Simulation summary

Formula	Case	Method	Remark	Direct NMP hole capture cross section, 300 K, charge state -2 [cm²]
4H-silicon carbide	Sc substitutional on Si neighboring a Si vacancy ($\mathrm{Sc_{Si}}$–$\mathrm{V_{Si}}$), on the hexagonal site of Si and the quasi-cubic site of Si, net spin 2 μB at charge -1 and 3 μB at charge -2, in a metastable form at charge -1	DD-r2SCAN + one-dimensional multiphonon theory with HSE06 coupling	the same atoms are lower as another defect; may be a broken-symmetry spin state; the spin is unsure; the pair isn't bound at some charges; other routes probably dominate; such values missed their lab check badly, and real capture can be far faster	1.2e-24